DFT results

Pt3K2O8 (R-3m), non-spin-polarized by r2SCAN+rVV10 => density 6.78 g/cm³, cohesive energy 4.23 eV/atom, states at Fermi level 0.062 per eV per atom
NaPS3 (Cc) by hybrid DFT (HSE06) => volume 25.2 Å³ per atom
AuCsI2Cl (I4/mmm) by DFT (r2SCAN) => energy of formation -0.98 eV per atom
LiOH (Cc) by r2SCAN+rVV10 => density 1.75 g/cm³, cohesive energy 3.85 eV/atom [measured: LiOH (P4/nmm): cohesive energy 1111.1 kJ/mol (298.15 K, atomisation enthalpy at 298 K); LiOH (tetragonal, P4/nmm): density 1.46 g/cm³ (298 K)]
VTa2C2 (R-3m) by DFT (r2SCAN) => net moment 0.00 μB per atom
Mn2LiKO5 (P1) by r2SCAN+U => calculated least direct gap 2.50 eV
W2FeNiB2 (Pmn21) by DFT (r2SCAN) => net moment 0.00 μB per atom
Hg3K2Te4 (C222) by HSEsol => net moment 0.00 μB per atom